We ran DFT (LDA) on tetragonal (P42/nmc) Hf0.5Zr0.5O2 with Zn on 3.12% of the cation sites and compensating vacancies on 1.56% of the O sites (clamped to the polar phase's (111) plane at +2% biaxial strain, in its own lowest orientation, one quasi-random Zr16Hf15ZnO63 cell) (remark: the same calculation in r2SCAN+rVV10 missed its lab check; the tetragonal cell is distorted, and is tetragonal only on average) and found that its one third of the trace of the static dielectric tensor at fixed strain is 31.1, its static permittivity normal to the film at fixed strain, with its fourfold axis at about 55° to the film's normal is 26.6, its minimum principal static dielectric constant (clamped, constant strain) is 20.7, its median principal value of the static relative permittivity tensor, constant strain is 32.4 and its largest principal static ε$_r$ at constant strain is 40.2.
When ZrO$_2$ (polar orthorhombic, No. 29) doped with Y on 3.12% of cation sites and H on 1.56% of anion sites (fully relaxed Zr$_{31}$YO$_{63}$H supercell, one special quasi-random structure) is calculated with r2SCAN+rVV10, the one third of the trace of the static dielectric tensor at fixed strain is 24.9, the ε$_{11}$^S (static, a = long axis) is 21.1, the static relative permittivity ε$_r$ along the b axis at constant strain is 26.4 and the ε$_{cc}$(0) at fixed strain, c being the polar axis is 27.0.
We ran hybrid DFT (HSE06) on tetragonal (P42/nmc) Hf0.5Zr0.5O2 with Sc on 3.12% of the cation sites and H on 1.56% of the anion sites (stress-free, one quasi-random Zr16Hf15ScO63H cell) (remark: the same calculation in r2SCAN+rVV10 missed its lab check; functionals disagree widely) and found that its one third of the trace of the static dielectric tensor at fixed strain is 60.6, its minimum principal static dielectric constant (clamped, constant strain) is 18.2, its median principal value of the static relative permittivity tensor, constant strain is 79.7 and its largest principal static ε$_r$ at constant strain is 83.9.
We ran DFT (LDA) on polar orthorhombic (Pca21) HfO2 with Pr on 18.8% of the cation sites and compensating vacancies on 4.69% of the O sites (stress-free, one quasi-random Hf26Pr6O61 cell) (remark: the polar phase is strongly distorted) and found that its one third of the trace of the static dielectric tensor at fixed strain is 22.9, its ε$_{11}$^S (static, a = long axis) is 21.7, its static relative permittivity ε$_r$ along the b axis at constant strain is 23.7 and its ε$_{cc}$(0) at fixed strain, c being the polar axis is 23.3.
We ran DFT-PBEsol on perovskite-type SrTiO$_3$ co-doped on the Sr sublattice with 1 Bi and 1 Na per 8 formula units (most favorable arrangement found, cell and ions relaxed, space group P1, pseudo-cubic axes with a ≤ b ≤ c, monodomain fixed-strain response at 0 K) (remark: the same calculation in r2SCAN+rVV10 missed its lab check; a very soft mode makes the permittivity uncertain along one axis; functionals disagree over twofold along one direction; functionals give different space groups; the cell is polar, so this may be a frozen ferroelectric's response; omits the quantum motion that keeps real SrTiO3 non-polar) and found that its average total (electronic + ionic) dielectric constant is 116, its static relative permittivity along the a axis is 127, its b-axis static k value is 159 and its static k value in the c direction is 63.5.
When rutile TiO2 with 2 Zn for Ti and 4 Ta for Ti in 12 formula units (lowest arrangement found, stress-free, space group Cmmm, the ideal rutile cell's axes a ≤ b, single domain at 0 K and fixed strain) is calculated with r2SCAN+rVV10 with PBEsol's Born charges and ε∞ (remark: this method missed its lab check; undoped rutile TiO2 comes out much too soft), the average total (electronic + ionic) dielectric constant is 117, the static relative permittivity along the a axis is 133, the b-axis static k value is 133 and the static k value in the c direction is 85.7.
When t-phase ZrO$_2$ (P42/nmc) with 12.5% Tb (cation-site basis) and 3.12% compensating O vacancies (O-site basis) (fully relaxed Zr$_{28}$Tb$_4$O$_{62}$ supercell, one special quasi-random structure) is calculated with DFT (LDA) (remark: the same calculation in r2SCAN+rVV10 missed its lab check), the one third of the trace of the static dielectric tensor at fixed strain is 33.4, the minimum principal static dielectric constant (clamped, constant strain) is 27.1, the median principal value of the static relative permittivity tensor, constant strain is 35.3 and the largest principal static ε$_r$ at constant strain is 38.0.
We ran r2SCAN+rVV10 on polar orthorhombic (Pca21) Hf0.25Zr0.75O2 with Sr on 6.25% of the cation sites and compensating vacancies on 3.12% of the O sites (stress-free, one quasi-random Zr23Hf7Sr2O62 cell) and found that its one third of the trace of the static dielectric tensor at fixed strain is 24.4, its ε$_{11}$^S (static, a = long axis) is 21.7, its static relative permittivity ε$_r$ along the b axis at constant strain is 24.5 and its ε$_{cc}$(0) at fixed strain, c being the polar axis is 27.1.